trigonal Ti6O (P-31c) by DFT (r2SCAN) → Eliashberg coupling constant λ 0.48, share of the total EPC constant due to the three lowest-frequency phonon branches 29 %, critical temperature for superconductivity 0.91 K, T_c (anisotropic) 1.6 K, superconducting transition temperature from the McMillan formula 1.1 K, Allen–Dynes T_c 1.1 K
tetragonal Co2CaAs2 (I4/mmm) by DFT (PBEsol) → electron-phonon coupling strength in the minority spin channel 0.24, spin-resolved λ_tr for the minority channel 0.25
CrB-type manganese monoboride by DFT (PBEsol) → electron-phonon coupling strength in the minority spin channel 0.42, spin-resolved λ_tr for the minority channel 0.42
hexagonal Sc4C2SbSe (P-6m2) by PBEsol + SOC → Eliashberg coupling constant λ 0.35, share of the total EPC constant due to the three lowest-frequency phonon branches 74 %, critical temperature for superconductivity 0.00 K, T_c (anisotropic) 1.8 K, renormalized Sommerfeld coefficient γ_0(1 + λ_ep) 6.0 mJ/(K² mol of formula units), density of states at the Fermi level for both spins 0.23 per eV per atom